Calculated properties

SOGGA11 predicts that a neutral Se vacancy (site 3 of 3) in Ga2Se3 (C2/m) (30-atom cell, Ga-rich) (remark: doubtful: it includes the strain energy of another functional's geometry) has a defect formation energy of 0.12 eV.